DFT results

| formula | space group | method | remark | energy of mixing ΔE_mix (reference states: Sc2Si2O7 and Lu2Si2O7, both in space group C2/m) [meV per atom] |
|---|---|---|---|---|
| LuO7ScSi2 | C2 | vdW-DF-C09 | doubtful: it includes the strain energy of another functional's geometry | -1.696 |